{"formula": "La3Pd2Cu9", "sg": "Immm", "xc": "DFT (r2SCAN)", "shear modulus [GPa]": 35, "Young modulus [GPa]": 94}
{"formula": "Cu3SiO4", "sg": "Cccm", "xc": "r²SCAN+U+rVV10", "shear modulus [GPa]": 23, "Young modulus [GPa]": 64}
{"formula": "Hf3Ru4In", "sg": "R-3m", "xc": "DFT (r2SCAN)", "shear modulus [GPa]": 97, "Young modulus [GPa]": 252}
{"formula": "NiGeSb", "sg": "Pbca", "xc": "r²SCAN+rVV10", "shear modulus [GPa]": 70, "Young modulus [GPa]": 173}
{"formula": "Co2PtTe6", "sg": "P-31m", "xc": "DFT-PBEsol", "shear modulus [GPa]": 30, "Young modulus [GPa]": 78}
{"formula": "TaNb4C5", "sg": "R-3m", "xc": "DFT (r2SCAN)", "shear modulus [GPa]": 194, "Young modulus [GPa]": 482}
{"formula": "Gd2OSe2", "sg": "Pnma", "xc": "DFT (r2SCAN)", "shear modulus [GPa]": 31, "Young modulus [GPa]": 82}
{"formula": "MgCd2S3", "sg": "Cmc21", "xc": "DFT (r2SCAN)", "shear modulus [GPa]": 18, "Young modulus [GPa]": 49}
{"formula": "Pd3Se4", "sg": "Fd-3m", "xc": "DFT (r2SCAN)", "shear modulus [GPa]": 16, "Young modulus [GPa]": 46}
{"formula": "SrNi4Cu8", "sg": "I4/mmm", "xc": "DFT (r2SCAN)", "shear modulus [GPa]": 52, "Young modulus [GPa]": 137}
{"formula": "RhAsSe", "sg": "P213", "xc": "DFT (r2SCAN)", "shear modulus [GPa]": 92, "Young modulus [GPa]": 228}
{"formula": "Cu2Nb8O21", "sg": "C2/m", "xc": "DFT (r2SCAN)", "shear modulus [GPa]": 87, "Young modulus [GPa]": 231}
{"formula": "zirconium monoboride", "sg": "Cmcm", "xc": "DFT (r2SCAN)", "shear modulus [GPa]": 130, "Young modulus [GPa]": 313}
{"formula": "Zr2NbSi2", "sg": "P4/mbm", "xc": "DFT (r2SCAN)", "shear modulus [GPa]": 111, "Young modulus [GPa]": 270}
{"formula": "Cs3AlTe3", "sg": "P21/c", "xc": "r²SCAN+rVV10", "shear modulus [GPa]": 6, "Young modulus [GPa]": 15}
{"formula": "WGe", "sg": "P213", "xc": "DFT (r2SCAN)", "shear modulus [GPa]": 124, "Young modulus [GPa]": 315}